First-principles data

With ωB97X-D3(BJ), we obtain for the product complex of the gas-phase ligand exchange Cu(iPr-amd) + SiH2Cl2 → CuH + SiHCl2N(C(CH3)(NCH(CH3)2))(CH(CH3)2) (singlet; iPr-amd: N,N'-diisopropylacetamidinate) a Si-N distance (bond that the reaction forms) of 1.72 Å and a Si-N Mayer bond order (bond that the reaction forms) of 1.08.
Calculations on the second saddle point for aqueous scission of the Si-N bond in Si(NHSiH₃)(NH₂)₂-NH₂ by HF in the presence of HCl (silicon nitride cluster model) (3 further explicit waters, etchant at 1 mol/L, its parts already together, associative path; at this point: 2 H transfers) with B3LYP-D4/C-PCM yield a Si-N distance (bond to the leaving group) of 1.701 Å and a magnitude of the imaginary frequency of 670 cm-1.
With B3LYP-D4/C-PCM, we obtain for the fourth intermediate in the aqueous cleavage of the Si-N bond of SiF3-NHSiH3 (a cluster model of silicon nitride) by HF2⁻ with NH4⁺ (3 further explicit waters, etchant at 1 mol/L, its parts already together, associative path; at this point: adduct) a Si-N distance (bond to the leaving group) of 1.970 Å, a Si-O distance (new bond) of 1.772 Å and an angle between the new bond and the bond to the leaving group of 89 degrees.
With B3LYP-D4/C-PCM, we obtain for the first transition state in the aqueous cleavage of the Si-N bond of Si(OSiH3)2(NH2)-NHSiH3 (a cluster model of silicon oxynitride) by OH⁻ with N(CH3)4⁺ (3 further explicit waters, etchant at 1 mol/L, its parts already together, associative path; at this point: Si-O forms) a Si-N distance (bond to the leaving group) of 1.710 Å, a magnitude of the imaginary frequency of 88 cm-1, a Si-O distance (forming bond) of 2.672 Å and an angle between the forming bond and the bond to the leaving group of 75 degrees.
With ωB97X-D3(BJ), we obtain for the transition state at which Si₂H₆ silylates Ta(N(CH₃)₂)5 in the gas phase, yielding Ta(N(CH₃)₂)4(SiH₃) + SiH₃N(CH₃)₂ (singlet-state reaction) a Si-N distance (forming bond) of 2.00 Å and a Si-N Mayer bond order (forming bond) of 0.52.
Calculations on transition state 1 of the Si(NH₂)₃-NH₂ + OH⁻ reaction in water (Si-N cleavage, silicon nitride cluster model) (1 further explicit water, etchant at 1 mol/L, associative path; at this point: Si-O forms) with B3LYP-D4/C-PCM yield a Si-N distance (bond to the leaving group) of 1.743 Å, a magnitude of the imaginary frequency of 176 cm-1, a Si-O distance (forming bond) of 2.444 Å and an angle between the forming bond and the bond to the leaving group of 78 degrees.
Calculations on the second transition state in the aqueous cleavage of the Si-N bond of Si(NH2)2-NH in the ring Si(NH2)2NH(SiH2NH)3 (a cluster model of silicon nitride) by OH⁻ (3 further explicit waters, etchant at 1 mol/L, associative path; at this point: Si-N breaks and H transfer) with B3LYP-D4/C-PCM yield a Si-N distance (bond to the leaving group) of 2.007 Å and a magnitude of the imaginary frequency of 959 cm-1.
Calculations on the third intermediate in the aqueous cleavage of the Si-N bond of SiF3-N(SiH3)2 (a cluster model of silicon nitride) by water (helped by acetic acid) (3 further explicit waters, etchant at 1 mol/L, associative path; at this point: adduct) with B3LYP-D4/C-PCM yield a Si-N distance (bond to the leaving group) of 2.003 Å, a Si-O distance (new bond) of 1.640 Å and an angle between the new bond and the bond to the leaving group of 87 degrees.
Calculations on the fourth intermediate in the aqueous cleavage of the Si-N bond of Si(NH2)2(OH)-NHSiH3 (a cluster model of silicon nitride) by OH⁻ (6 further explicit waters, etchant at 1 mol/L, associative path; at this point: adduct) with B3LYP-D4/C-PCM yield a Si-N distance (bond to the leaving group) of 2.056 Å.
With B3LYP-D4/C-PCM, we obtain for the third intermediate along the aqueous, H₃PO₄-aided hydrolysis pathway of silicon nitride, modeled as Si-N bond cleavage in the Si(NH₂)₃-NH₂ cluster (3 further explicit waters, etchant at 1 mol/L, associative path; at this point: adduct) a Si-N distance (bond to the leaving group) of 1.707 Å and an angle between the new bond and the bond to the leaving group of 118 degrees.
Calculations on TS1 for cleavage of the Si–N bond of Si(OH)₃–NHSiH₃ (silicon nitride cluster model) by aqueous H₃PO₄ (no further explicit waters, etchant at 1 mol/L, associative path; at this point: Si-O forms) with B3LYP-D4/C-PCM yield a Si-N distance (bond to the leaving group) of 1.829 Å, a magnitude of the imaginary frequency of 57 cm-1, a Si-O distance (forming bond) of 2.957 Å and an angle between the forming bond and the bond to the leaving group of 166 degrees.